Simulation summary

Crystal & Space group & System & Functional & Remark & Result \\
\hline
ZrNi$_{2}$Zn$_{3}$ & P6/mmm, #191 & - & r2SCAN+rVV10 & - & spectral width of the hyperbolic region 0.00 eV; C* 4; CIELAB L* 78; a* value -1; CIE 1976 colour parameter b* 4; lowest of the three principal plasma energies 3.68 eV \\
Mg2TeSe & P-4m2 & (112) surface & r²SCAN & - & surface energy σ 0.42 J/m2 \\
Y$_{4}$BTe$_{3}$ & Cmmm, #65 & - & r²SCAN & - & formation enthalpy -1.30 eV atom⁻¹ \\
Mg3V2O8 & R-3m & (02-21) surface & r²SCAN & - & surface energy σ 1.04 J/m2 \\
Ba2MgH6 & P-3m1 & gap: G0W0, wavelength: 589, thickness: 500 & G0W0 from r2SCAN & - & computed target G0W0 bandgap for the scissors-shifted spectrum 4.91 eV \\
Ca$_{2}$ZrTiSi$_{2}$O$_{10}$ & P$\bar{1}$, #2 & - & r²SCAN & - & computed bandgap 3.67 eV \\
ZrSi2-type LuGe$_{2}$ & - & (111) slab & r²SCAN & - & surface energy σ 0.88 J/m2 \\
V$_{5}$Ga$_{2}$C$_{3}$ & R$\bar{3}$m, #166 & (01$\bar{1}$8) slab & r²SCAN & - & surface energy σ 2.31 J/m2 \\
RhAuBi$_{4}$ & P4/mmm, #123 & - & r2SCAN+rVV10, with independent particles & - & film extinction coefficient at 248 nm 2.38; film refractive index at 248 nm 1.49 \\
BaO$_{2}$ & Pa$\bar{3}$, #205 & (100) slab & r²SCAN & perhaps lowered by a distortion & surface energy σ 0.27 J/m2 \\
RbBiO$_{2}$ & C2/c, #15 & - & HSE & - & computed minimum direct band gap 2.96 eV \\
Ag$_{2}$BeSiS$_{4}$ & I$\bar{4}$, #82 & - & HSE & - & Δn at 248 nm (HSE06 bands) 0.207; 248 nm refractive index calculated with the HSE06 hybrid functional 3.15 \\
Nb$_{3}$Mo$_{3}$Al$_{2}$ & R32, #155 & - & GGA-PBEsol & - & ω$_{ln}$ 18.5 meV; London magnetic penetration depth of the defect-free crystal 86 nm; clean-limit coherence length 21 nm; spread of SC gap Δ(k) over the FS 58 %; λ × mean-squared phonon energy 347 meV² \\
RbTe & P6$_{3}$/mmc, #194 & - & r2SCAN+rVV10 & - & atomic volume 45.3 Å3/atom \\
MgCdSeS & P3m1 & - & AMSET without the carriers' screening of phonons (r2SCAN's bands fitted to HSE06's, with spin-orbit coupling) & - & AMSET hole drift mobility at T = 900 K 5 cm2/V·s; AMSET-calculated p-type power factor maximized over carrier concentration at 900 K 6.7 μW/(cm K²); thermoelectric power from AMSET for 10¹⁹ holes/cm³ at 900 K 450 uV/K; maximum p-type thermoelectric figure of merit at 900 K (assumed κ$_{L}$) 0.37; hole drift mobility along the second-best axis at T = 900 K from AMSET 7 cm2/V·s; hole POP scattering rate at 900 K (undoped crystal) 364.0 per ps \\
Ca3MgSe4 & P4/mmm & - & Boltzmann equation in r2SCAN & - & average phonon linewidth-to-frequency ratio at 300 K from the Boltzmann transport equation with r2SCAN 21.50 % \\